crystal  method  remark  distance to the nearest Ge atom (at the easiest hop's saddle) [Å]  height above the clean surface's outermost atom (at the easiest hop's saddle) [Å]  Bader charge (at the easiest hop's saddle) [e]  magnitude of its Hirshfeld spin moment (at the easiest hop's saddle) [μB]
single Pt atom adsorbed on bare Ge(100) in the p(2×2) asymmetric-dimer reconstruction  r²SCAN+rVV10  a lower site may have been missed  2.36  0.44  -0.63  0.00